DFT results

Crystal	Functional	Remark	Result
P63/mmc Cr2AlC(0001) on I4/mmm BaO2(001)	r²SCAN+rVV10 with HSE06 band edges	this method failed a lab check: a barrier's change between two metals on one substrate	Schottky barrier Φn 3.12 eV; Schottky barrier Φp 0.73 eV
a-Sr₀.₆Ti₀.₄O₁.₄/4H-SiC heterojunction	r2SCAN meta-GGA	a learned potential made the glass	density of the insulating layer 3.907 g cm⁻³; optical dielectric constant of the insulator 3.289
PtSe₂(0001) [P3̄m1] deposited on SiGe(110) [F4̄3m]	r²SCAN+rVV10	this method failed a lab check: work of separation	work of interfacial separation 0.58 J m⁻²
P-3m1 Ge2Sb2Te5(0001) on P63/mmc WSe2(0001)	r²SCAN+rVV10 with HSE06 band edges	-	valence band step from WSe₂ to Ge₂Sb₂Te₅ 0.33 eV; conduction band step from WSe₂ to Ge₂Sb₂Te₅ -0.75 eV